Simulation summary

crystal	symmetry	measured	method	total DOS at the Fermi energy [states/eV per atom]	average v<sub>F</sub> [10⁵ m/s]	Voigt–Reuss–Hill shear modulus [GPa]	modulus of elasticity (Hill average) [GPa]	C<sub>11</sub> [GPa]	C<sub>12</sub> [GPa]
Mo	Im-3m	shear modulus = 116 GPa (bcc), Young's modulus = 324 GPa (bcc, 298 K), C11 = 460 GPa (single crystal, 293 K, ultrasonic), C12 = 172.7 GPa (single crystal)	DFT (PBE)	0.603	7.964	120.5	313.1	464.0	157.5